DFT results

rev-vdW-DF2 run on reaction MoH2Cp2* → MoH2(Cp)* + (Cp)* on Mo(110) precovered with 4.6 NH per nm², surface cell area 1.75 nm² finished: d_TS(Mo-C), breaking bond = 3.01 Å, magnitude of the imaginary frequency at the transition state in the rigid-slab approximation = 100 cm-1, total net Bader charge of the adsorbed species in the TS geometry = -1.72 e, zero-point vibrational energy correction to the forward reaction barrier = 0.00 eV